First-principles data

[Co(C6H5O)(H2O)5]⁺(aq), octahedral, quartet, ligand bound by 1 phenolic O; ligand, in any protonation state: phenolate by B3LYP-D4/C-PCM with 12 explicit outer waters => mean bond length from Co to the ligand's phenolic O 2.036 Å, mean bond length ⟨Co–Ow⟩ 2.172 Å, number of H-bonds donated by the solute to the outer waters 8, H-bond count with outer waters (solute as acceptor) 6